RaBaTi<sub>2</sub>Si<sub>3</sub>O<sub>12</sub> (space group No. 198); r²SCAN; density: 4.85 g/cm³; cohesive energy: 6.44 eV/atom
niobium gold carbide Nb<sub>2</sub>AuC (space group No. 164); r²SCAN; density: 10.85 g/cm³; energy above competing phases: 23 meV/atom; cohesive energy: 6.42 eV/atom; states at Fermi level: 0.61 per eV per atom
neodymium beryllium aluminum sulfide Nd<sub>3</sub>BeAlS<sub>7</sub> (space group No. 173); r²SCAN; density: 4.32 g/cm³; energy above competing phases: 1 meV/atom
cesium cobalt germanide CsCo<sub>3</sub>Ge<sub>4</sub> (space group No. 166); r2SCAN+rVV10; density: 5.39 g/cm³; energy above competing phases: 119 meV/atom; cohesive energy: 4.06 eV/atom; states at Fermi level: 0.72 per eV per atom
WO3 (space group Amm2); DFT-LDA; density: 7.08 g/cm³; energy above competing phases: 10 meV/atom; vs measured: WO3 (P21/c): density 7.27 g/cm³
zirconium nitride fluoride (ZrNF) (space group No. 14); r2SCAN+rVV10; density: 5.47 g/cm³; energy above competing phases: -89 meV/atom; cohesive energy: 6.78 eV/atom
lanthanum titanium oxide La<sub>4</sub>Ti<sub>3</sub>O<sub>12</sub> (space group No. 147); r²SCAN; density: 6.18 g/cm³; energy above competing phases: 41 meV/atom; cohesive energy: 6.98 eV/atom
HfAsS (space group No. 129); r²SCAN; density: 8.79 g/cm³; energy above competing phases: 210 meV/atom; cohesive energy: 5.22 eV/atom; states at Fermi level: 0.36 per eV per atom
Ta2Nb3C4 (space group C2/m); r²SCAN; density: 10.37 g/cm³; energy above competing phases: 35 meV/atom; cohesive energy: 7.97 eV/atom; states at Fermi level: 0.28 per eV per atom
bismuth orthoborate (BiBO<sub>3</sub>) (space group No. 173); r²SCAN; density: 6.75 g/cm³; cohesive energy: 5.35 eV/atom
Ruddlesden–Popper Ba<sub>3</sub>Sn<sub>2</sub>O<sub>7</sub>; r²SCAN; density: 6.81 g/cm³; energy above competing phases: -1 meV/atom; cohesive energy: 5.26 eV/atom
Mg<sub>4</sub>TiV<sub>3</sub>P<sub>16</sub>O<sub>48</sub> (space group No. 2); r2SCAN+U; density: 2.97 g/cm³; energy above competing phases: 28 meV/atom
Sc-Cu compound ScCu<sub>3</sub> (space group No. 59); r²SCAN; density: 7.05 g/cm³; energy above competing phases: 35 meV/atom; cohesive energy: 4.12 eV/atom; states at Fermi level: 0.42 per eV per atom
cesium platinum silicide CsPt<sub>8</sub>Si<sub>8</sub> (space group No. 83); r²SCAN; density: 9.77 g/cm³; energy above competing phases: 42 meV/atom; cohesive energy: 5.55 eV/atom; states at Fermi level: 0.18 per eV per atom
Ti<sub>3</sub>Ge<sub>2</sub>N<sub>2</sub> (space group No. 194); r²SCAN; density: 5.98 g/cm³; energy above competing phases: 114 meV/atom; cohesive energy: 5.68 eV/atom; states at Fermi level: 0.33 per eV per atom
K<sub>2</sub>H<sub>2</sub>C(OH)<sub>2</sub> (space group No. 2); r2SCAN+rVV10; density: 1.76 g/cm³; energy above competing phases: 68 meV/atom; cohesive energy: 3.72 eV/atom
rubidium calcium hydride (RbCaH<sub>3</sub>) (space group No. 221); r2SCAN+rVV10; density: 2.36 g/cm³; cohesive energy: 2.53 eV/atom
Ir-Zn-Ga compound Ir<sub>6</sub>ZnGa<sub>5</sub> (space group No. 71); r²SCAN; density: 15.78 g/cm³; energy above competing phases: -4 meV/atom; cohesive energy: 5.32 eV/atom; states at Fermi level: 0.15 per eV per atom
calcium gallium oxide Ca<sub>2</sub>Ga<sub>2</sub>O<sub>5</sub> (space group No. 46); r²SCAN; density: 4.58 g/cm³; cohesive energy: 5.30 eV/atom
Ti-Ta-Ni compound TiTaNi<sub>6</sub> (space group No. 139), NM calculation; r²SCAN; density: 10.29 g/cm³; cohesive energy: 5.46 eV/atom; states at Fermi level: 0.353 per eV per atom
Ni-Pt-Ga compound Ni<sub>2</sub>PtGa<sub>3</sub> (space group No. 65); GGA-PBEsol; density: 9.63 g/cm³; energy above competing phases: 29 meV/atom; states at Fermi level: 0.37 per eV per atom
NaZn13-type LaCu<sub>13</sub>; r²SCAN; density: 8.51 g/cm³; energy above competing phases: -20 meV/atom; cohesive energy: 3.97 eV/atom; states at Fermi level: 0.31 per eV per atom
TiTaCN (space group No. 123); r²SCAN; density: 10.19 g/cm³; energy above competing phases: 50 meV/atom; cohesive energy: 7.53 eV/atom; states at Fermi level: 0.36 per eV per atom
Y2Ni7Pt48Zn7 (space group Fm-3m); r²SCAN; density: 18.10 g/cm³; energy above competing phases: 28 meV/atom; cohesive energy: 5.37 eV/atom; states at Fermi level: 0.88 per eV per atom